Ru_Co in Hf₂CoCuGe₂ (space group No. 160) (1 in 4) was studied in PBEsol, where its lattice constant a equals 4.144 Å, its lattice constant c equals 20.34 Å, its mean distance from the doped site to its 8 nearest neighbours equals 2.565 Å and its change in volume per atom equals 2.134 %.
Within PBEsol, Sc2InN3 (space group P-3m1) is found to have a lattice constant a of 3.216 Å and a lattice constant c of 15.53 Å.